Calculated properties

Cu₃GeSe₄ (I4̄2m, #121) by r²SCAN → λ⟨ω²⟩ (r2SCAN, with any SOC correction) 73 meV², ω_log (r2SCAN, with any SOC correction) 12.0 meV